| Crystal | Space group | Theory | Remark | Result |
|---|---|---|---|---|
| monoclinic Hf₂S₄Se₂Zr | C2/m, #12 | r²SCAN+D3(BJ) | - | lattice constant a 13.55 Å; lattice constant b 3.680 Å; lattice constant c 8.745 Å; density 5.799 g/cm³; mean distance to the nearest neighbour 2.563 Å; β of the conventional cell 105.3 ° |
| monoclinic InN₆Sc₅ | C2/m, #12 | PBEsol | without LO-TO splitting | top optical phonon 620 cm⁻¹ |